DFT results

| formula | space group | functional | result |
|---|---|---|---|
| La2NiZn7 | P-4m2 | r2SCAN | size of the Ni NMR quadrupolar coupling CQ 14.7 MHz; frequency of the uppermost Ni NQR line 7.33 MHz |
| Pb2NbO2(SeO3)2Br | P21 | r2SCAN | size of the Br NMR quadrupolar coupling CQ 30.7 MHz; frequency of the uppermost Br NQR line 16.8 MHz |
| Ba5Sr2Ca2 | P-3m1 | r2SCAN | size of the Ca NMR quadrupolar coupling CQ 0.915 MHz; frequency of the uppermost Ca NQR line 0.191 MHz |
| BiGaV2S6 | P21/m | r2SCAN+rVV10 | size of the Ga NMR quadrupolar coupling CQ 15.3 MHz; frequency of the uppermost Ga NQR line 8.81 MHz |
| CaLa2Cr2Ti2O12 | C2 | r2SCAN+U | size of the Cr NMR quadrupolar coupling CQ 26.5 MHz; frequency of the uppermost Cr NQR line 13.3 MHz; electric field gradient (EFG) Vzz at titanium nuclei -0.74 ×10²¹ V/m²; EFG asymmetry (Ti) 0.65; size of the Ti NMR quadrupolar coupling CQ 4.41 MHz; frequency of the uppermost Ti NQR line 0.902 MHz |
| ScMgZn3 | Cmcm | r2SCAN | size of the Mg NMR quadrupolar coupling CQ 2.27 MHz; frequency of the uppermost Mg NQR line 0.678 MHz |
| Sr2MnPaS6 | P21/c | r2SCAN | size of the Mn NMR quadrupolar coupling CQ 19.9 MHz; frequency of the uppermost Mn NQR line 5.84 MHz |
| Ca2Rh4InGa3 | P-4m2 | r2SCAN | size of the In NMR quadrupolar coupling CQ 53.2 MHz; frequency of the uppermost In NQR line 8.86 MHz |
| BaSrCu2As4 | Amm2 | r2SCAN | size of the Sr NMR quadrupolar coupling CQ 9.83 MHz; frequency of the uppermost Sr NQR line 1.64 MHz |
| CaIrZnAl | Cmc21 | r2SCAN | size of the Zn NMR quadrupolar coupling CQ 17.2 MHz; frequency of the uppermost Zn NQR line 4.90 MHz; electric field gradient (EFG) Vzz at aluminum nuclei 3.19 ×10²¹ V/m²; EFG asymmetry (Al) 0.26; size of the Al NMR quadrupolar coupling CQ 11.3 MHz; frequency of the uppermost Al NQR line 3.35 MHz |
| NaYbAs2O7 | C2 | r2SCAN | size of the As NMR quadrupolar coupling CQ 98.4 MHz; frequency of the uppermost As NQR line 49.3 MHz |
| Li2TcF6 | P-31m | r2SCAN | size of the Tc NMR quadrupolar coupling CQ 2.06 MHz; frequency of the uppermost Tc NQR line 0.344 MHz; electric field gradient (EFG) Vzz at fluorine nuclei 11.7 ×10²¹ V/m²; EFG asymmetry (F) 0.22 |
| HfNbMnFe | P4mm | r2SCAN | size of the Nb NMR quadrupolar coupling CQ 10.1 MHz; frequency of the uppermost Nb NQR line 1.68 MHz; electric field gradient (EFG) Vzz at manganese nuclei 0.81 ×10²¹ V/m²; EFG asymmetry (Mn) 0.00; size of the Mn NMR quadrupolar coupling CQ 6.47 MHz; frequency of the uppermost Mn NQR line 1.94 MHz |
| RbLiNp2S4 | Cmcm | r2SCAN | size of the Li NMR quadrupolar coupling CQ 0.067 MHz; frequency of the uppermost Li NQR line 0.033 MHz |
| CuInHfSe4 | Imma | r2SCAN | size of the In NMR quadrupolar coupling CQ 155 MHz; frequency of the uppermost In NQR line 25.8 MHz; electric field gradient (EFG) Vzz at hafnium nuclei 4.57 ×10²¹ V/m²; EFG asymmetry (Hf) 0.63; size of the Hf NMR quadrupolar coupling CQ 372 MHz; frequency of the uppermost Hf NQR line 76.3 MHz |
| CuAuIn | Imma | r2SCAN | size of the In NMR quadrupolar coupling CQ 34.5 MHz; frequency of the uppermost In NQR line 5.74 MHz |
| CsSrUCl6 | P-31c | r2SCAN+U | size of the Sr NMR quadrupolar coupling CQ 10.2 MHz; frequency of the uppermost Sr NQR line 1.70 MHz; electric field gradient (EFG) Vzz at chlorine nuclei -2.49 ×10²¹ V/m²; EFG asymmetry (Cl) 0.93; size of the Cl NMR quadrupolar coupling CQ 4.91 MHz; frequency of the uppermost Cl NQR line 2.79 MHz |
| Sr2CaAg2Al7 | R-3m | r2SCAN | size of the Ca NMR quadrupolar coupling CQ 1.41 MHz; frequency of the uppermost Ca NQR line 0.302 MHz; electric field gradient (EFG) Vzz at silver nuclei -4.70 ×10²¹ V/m²; EFG asymmetry (Ag) 0.00 |
| C13H12Br2N4OZn | P-1 | r2SCAN+rVV10 | size of the O NMR quadrupolar coupling CQ 6.92 MHz; frequency of the uppermost O NQR line 1.90 MHz |
| C10H8N2S2 | C2221 | r2SCAN+rVV10 | size of the S NMR quadrupolar coupling CQ 42.7 MHz; frequency of the uppermost S NQR line 23.5 MHz |
| SbAs | R-3m | r2SCAN+rVV10 | size of the As NMR quadrupolar coupling CQ 30.0 MHz; frequency of the uppermost As NQR line 15.0 MHz |
| Pd4Au4Zn | I4/mmm | r2SCAN | size of the Zn NMR quadrupolar coupling CQ 3.64 MHz; frequency of the uppermost Zn NQR line 1.09 MHz |
| La3AlTiS7 | P63 | r2SCAN | size of the Al NMR quadrupolar coupling CQ 0.632 MHz; frequency of the uppermost Al NQR line 0.183 MHz; electric field gradient (EFG) Vzz at titanium nuclei -2.30 ×10²¹ V/m²; EFG asymmetry (Ti) 0.52; size of the Ti NMR quadrupolar coupling CQ 13.7 MHz; frequency of the uppermost Ti NQR line 2.85 MHz |
| RbNa2GaP2 | Ibam | r2SCAN+rVV10 | size of the Na NMR quadrupolar coupling CQ 4.96 MHz; frequency of the uppermost Na NQR line 2.49 MHz; electric field gradient (EFG) Vzz at gallium nuclei -2.04 ×10²¹ V/m²; EFG asymmetry (Ga) 0.95; size of the Ga NMR quadrupolar coupling CQ 8.42 MHz; frequency of the uppermost Ga NQR line 4.80 MHz |
| CsPdAlF6 | Pnma | r2SCAN | size of the Al NMR quadrupolar coupling CQ 4.44 MHz; frequency of the uppermost Al NQR line 1.33 MHz |
| SrSnB2S6 | R-3 | r2SCAN | size of the S NMR quadrupolar coupling CQ 17.7 MHz; frequency of the uppermost S NQR line 9.93 MHz |
| Cr2GeVTe6 | R3 | r2SCAN+rVV10 | size of the V NMR quadrupolar coupling CQ 5.79 MHz; frequency of the uppermost V NQR line 1.24 MHz |
| Sr2Au7Ga | P-4m2 | r2SCAN | size of the Ga NMR quadrupolar coupling CQ 13.7 MHz; frequency of the uppermost Ga NQR line 6.87 MHz |
| BaSrAuN | Cmcm | r2SCAN+rVV10 | size of the Sr NMR quadrupolar coupling CQ 74.2 MHz; frequency of the uppermost Sr NQR line 12.4 MHz; electric field gradient (EFG) Vzz at nitrogen nuclei 0.45 ×10²¹ V/m²; EFG asymmetry (N) 0.71; size of the N NMR quadrupolar coupling CQ 0.224 MHz; frequency of the uppermost N NQR line 0.208 MHz |
| Ni3Zn2Al | P-3m1 | r2SCAN | size of the Al NMR quadrupolar coupling CQ 0.731 MHz; frequency of the uppermost Al NQR line 0.219 MHz |
| Sr6N3I2Cl | P-3m1 | r2SCAN+rVV10 | size of the Cl NMR quadrupolar coupling CQ 1.71 MHz; frequency of the uppermost Cl NQR line 0.855 MHz |
| SrInAl | Pnma | r2SCAN | size of the In NMR quadrupolar coupling CQ 41.7 MHz; frequency of the uppermost In NQR line 6.47 MHz; electric field gradient (EFG) Vzz at aluminum nuclei -0.58 ×10²¹ V/m²; EFG asymmetry (Al) 0.94; size of the Al NMR quadrupolar coupling CQ 2.04 MHz; frequency of the uppermost Al NQR line 0.546 MHz |